{"formula": "orthorhombic Pb₃SnS₂Se₂", "sg": "Cmmm, no. 65", "xc": "r²SCAN+SOC", "cell volume per atom [Å³ per atom]": 27.4}
{"formula": "monoclinic RbKZnSn", "sg": "P2₁/m, no. 11", "case": "(001) in-plane biaxial strain of +3.6%", "xc": "DFT-HSE06", "energy relative to the unstrained structure [meV/atom]": 4.156, "average in-plane stress (tensile positive) [GPa]": 0.476}
{"formula": "LaAuTe2", "sg": "Pnnm", "xc": "GW (G₀W₀@r²SCAN)", "calculated electronic band gap [eV]": 1.96}
{"formula": "MgYAl4", "sg": "P-3m1", "xc": "DFT-HSE06", "remark": "doubtful: it includes the strain energy of another functional's geometry", "ΔE_f [eV atom⁻¹]": -0.30}